First-principles data

MgYAuAg, (110) slab, ca. 7 Å thick, outermost silver exchanged for copper
functional: DFT-HSE06
electronic density of states near the Fermi level (within about 0.2 eV): 0.466 states/eV per atom